Compound & Symmetry & System & measured & Functional & Remark & Result \\
\hline
tetragonal NaTaO$_3$ & - & - & NaTaO3 (perovskite type, Pnma): density = 7.119 g/cm³ (X-ray cell volume) & r2SCAN & - & density 7.05 g/cm³; energy above competing phases 9 meV/atom; cohesive energy 6.38 eV/atom \\
Nb$_4$V$_3$Mn$_{11}$ & P4/mmm, no. 123 & - & - & PBEsol & - & formation energy 0.01 eV/atom \\
BiFeO3 & P213 & - & BiFeO3 (R3c): ordered moment = 3.75 μB (for Fe); BiFeO3 (rhombohedral R3c): saturation magnetisation = 0.0149 T (film, 298 K, weak ferromagnetism, maximum field 30 kOe, substrate contribution subtracted, magnetic hysteresis loop) & r2SCAN+U & - & largest atomic moment 3.94 μB; magnetisation 0.00 T; lead of parallel spins over the best other order -134 meV per magnetic atom \\
Ta$_2$V$_4$InSn & P4/mmm, no. 123 & - & - & r2SCAN & - & shear modulus 70 GPa; Young's modulus 181 GPa \\
SrMg$_2$O$_3$ & Immm, no. 71 & - & - & r2SCAN & - & density 4.18 g/cm³; energy above competing phases 70 meV/atom; cohesive energy 5.19 eV/atom \\
CoCu$_7$ (100) & Fm$\bar{3}$m, no. 225 & - & - & r2SCAN & - & surface energy 1.79 J/m2 \\
Zr$_4$CoPd$_4$Sn$_4$ (110) & P$\bar{4}$3m, no. 215 & - & - & r2SCAN+rVV10 & - & surface energy 1.88 J/m2 \\
CrRuP & Pnma, no. 62 & start: r²SCAN & - & DFT (r2SCAN) & - & band gap of the r2SCAN run from which G0W0 starts 0.13 eV \\
Ti6VTc3O20 & I41md & - & - & r2SCAN+U & - & bulk modulus 241 GPa \\
TcNi$_2$B$_2$ & Pmmn, no. 59 & - & - & r2SCAN & - & density 8.66 g/cm³; energy above competing phases 31 meV/atom; cohesive energy 5.90 eV/atom; states at Fermi level 0.41 per eV per atom \\
ZnCoO$_2$ & P$\bar{4}$m2, no. 115 & - & - & r2SCAN+U & - & formation energy -1.46 eV/atom \\
GeSiSe4 & P21/c & - & - & r2SCAN & - & density 3.66 g/cm³; energy above competing phases -1 meV/atom; cohesive energy 3.53 eV/atom \\
ZnSc2S4 & Fd-3m & - & - & r2SCAN & - & electronic permittivity 6.79; lowest optical vibration at Γ 101 cm⁻¹; highest vibration at Γ, with the longitudinal shift 400 cm⁻¹ \\
sinhalite (MgAlBO$_4$) & - & - & - & G0W0 with the Bethe-Salpeter equation (from r2SCAN) & - & computed optical gap by G0W0 and the Bethe-Salpeter equation 9.33 eV; energy of the lowest direct exciton by G0W0 and the Bethe-Salpeter equation 9.41 eV; computed binding energy of the exciton that the optical gap counts 0.70 eV \\
Na$_4$Li$_8$Sn$_3$Te$_2$S$_{10}$ & C2, no. 5 & - & - & HSEsol & - & volume 22.8 Å³/atom \\
Rh$_2$ZrS$_5$ & Cmcm, no. 63 & - & - & r2SCAN+rVV10 & - & density 5.57 g/cm³; energy above competing phases 93 meV/atom; cohesive energy 5.11 eV/atom; states at Fermi level 0.01 per eV per atom \\
SrLa$_2$MnO$_6$ & Pnma, no. 62 & - & - & r2SCAN+U & the magnetic order is undecided & largest atomic moment 2.54 μB; magnetisation 0.00 T; lead of parallel spins over the best other order 0.0 meV per magnetic atom \\
SrLa$_3$SbSe$_4$ & Pnma, no. 62 & - & - & r2SCAN & - & formation energy -2.07 eV/atom \\
MnTiO$_4$ & I4$_1$md, no. 109 & - & - & r2SCAN & - & bulk modulus 242 GPa \\
Sc$_2$Au$_4$ZnAl (211) & P4/mmm, no. 123 & - & - & r2SCAN & perhaps lowered by a distortion & surface energy 1.26 J/m2 \\
NbMoSn$_2$ & Pmm2, no. 25 & - & - & r2SCAN & - & net magnetic moment 0.00 μB/atom \\
Mn2AlSn3Si3 & I4/mmm & - & - & r2SCAN & - & density 6.09 g/cm³; energy above competing phases 106 meV/atom; cohesive energy 3.84 eV/atom; states at Fermi level 0.24 per eV per atom \\
MoF$_6$·H$_2$O & C2, no. 5 & - & - & r2SCAN+rVV10 & - & computed band gap 3.28 eV \\
FeScRuO$_5$ & P2$_1$/c, no. 14 & - & - & r2SCAN+U & - & formation energy -2.20 eV/atom \\